hybrid DFT (HSE06) predicts that CuAu-ordered CuInS2 (+0.5% biaxial strain in the (001) plane) has a calculated minimum direct band gap of 1.172 eV, a strain energy of 0.271 meV/atom and a mean biaxial stress (tension positive) of 0.401 GPa. When unstrained CuInS2 (chalcopyrite, I-42d) is measured, the band gap is 1.5 eV (298 K).
hybrid DFT (HSE06) predicts that HfRuGa5 (space group P4/mmm) (remark: doubtful: the k-mesh, or the interpolation on it, may be too coarse) has a mean density of states in a window of roughly ±0.2 eV centred on EF of 0.302 states/eV per atom.
DFT (LDA) gives Mn2Fe2N (space group #123) a magnetic moment per atom of 1.81 μB per atom.
DFT (PBEsol) predicts that CsRbK2CuAs2 (space group #160) has a mean atomic volume of 37.8 Å3/atom.